First-principles data

r2SCAN meta-GGA run on Cd4HgSe2Te3 [R3m] (remark: without LO-TO splitting) finished: highest optical phonon frequency at Γ = 184 cm^-1
HSE06 hybrid DFT run on Ba3Sr4O7 [Immm, #71], uniaxial strain ε = -2.4% along [001] finished: computed bandgap = 3.9 eV
HSE06 hybrid DFT run on Ta2CrCu [Fm-3m, #225] finished: computed bandgap = 0.0 eV
DFT (PBEsol) run on Sc2InYN4 [Cmmm, #65] finished: bulk modulus B = 191 GPa
DFT (PBEsol) run on Ti3N [Cmmm] finished: frequency of the lowest Γ-point optical mode (negative values denote imaginary frequencies) = 183.2 cm^-1, EPC constant λ = 0.314, mean free path l_e of conduction electrons at 300 K = 5.610 nm
SCAN+rVV10 run on Hf3ZrSn2 [P-4m2, #115] finished: D(E) averaged from about 0.2 eV below to about 0.2 eV above E_F = 0.624 states/eV per atom
DFT (PBEsol) run on YHf2N3 [P-3m1], +2% uniaxial strain along [0001] (remark: without LO-TO splitting) finished: highest optical phonon frequency at Γ = 522 cm^-1
TM run on Al4CN2O [I-42m], at 3 GPa finished: mean atomic volume = 11 A^3/atom